Crystal; Space group; Functional; Result
radium azide; C2/m, monoclinic; DFT (r2SCAN); E_hull (compound itself excluded from the hull) 57 meV atom⁻¹
Na4Cu3Cr6S12; P1; r2SCAN+rVV10; "mass density 3.87 g/cm³; E_hull (compound itself excluded from the hull) 114 meV atom⁻¹; E_coh 4.01 eV/atom"
NbPb₂LiO₅; P4mm, tetragonal; DFT (r2SCAN); net magnetization 0.00 μB/atom
Fe₄ThYGe₄; P4/mmm, tetragonal; DFT (PBEsol); bulk modulus 149 GPa